First-principles data

[r²SCAN with HSE06 band edges] α-quartz GeO2 in P3121, Li on Ge's site: highest stable charge = 3 e, lowest stable charge = -3 e
[DFT-HSE06] Al7BN8 in Cm, vanadium (V, which isn't a vacancy) on B's site, an ordered alloy (remark: this method missed its lab check): highest stable charge = 2 e, lowest stable charge = -1 e
[DFT-HSE06] ordered Mg0.25Zn0.75Se in #215, substitutional Ta on the Mg site, atomically ordered alloy (remark: a further charge may be stable): highest stable charge = 3 e, lowest stable charge = 0.00 e
[DFT-HSE06] Al4Sb3As in P-43m, interstitial Mn, an ordered alloy (remark: a lower state may be missing; this method missed its lab check): highest stable charge = 2 e, lowest stable charge = 0.00 e
[DD-RSH-CAM] α-beryllium oxide, substitutional Rh on the Be site (remark: the carriers may be the host's own; a charge may not be stable; a further charge may be stable): highest stable charge = 3 e
[r²SCAN with HSE06 band edges] HfSiO4 (hafnium silicate) in #141, substitutional Sc on the Hf site (remark: a further charge may be stable; this method missed its lab check): highest stable charge = 0.00 e, lowest stable charge = -1 e
[DFT-HSE06] rhombohedral barium titanate in #160, Co in an interstitial position (remark: a lower state may be missing; the carriers may be the host's own; a charge may not be stable; a further charge may be stable; this method missed its lab check): highest stable charge = 5 e, lowest stable charge = -1 e
[DFT-HSE06] luzonite Ga0.75Al0.25As in #215, substitutional Ba on the Ga site, atomically ordered alloy (remark: not checked against measurements): highest stable charge = 1 e, lowest stable charge = -1 e